The (11-20) surface plane of CdHgS2 in R3m, No. 160 (4.2 Å thin film) was studied in PET-OMat-S (machine-learned potential), where its surface energy equals 0.20 J m⁻².
The (0001) surface of hcp Ag in P63/mmc (7.1 Å film) was studied in vdW-DF-C09, where its surface energy equals 1.33 J m⁻². In the lab, Ag (Fm-3m) shows a mean surface energy of 1.12 J/m² (solid at melting point).
The (111) surface plane of cubic Mg2Ge (11.1 Å thin film) was studied in DFT (PBE), where its surface energy equals 0.56 J m⁻².
The (001) surface plane of reidite (ZrSiO4) in I41/a, No. 88 (7.8 Å thin film) was studied in DFT (PBE) (remark: doubtful: it includes the strain energy of another functional's geometry), where its surface energy equals 0.85 J m⁻².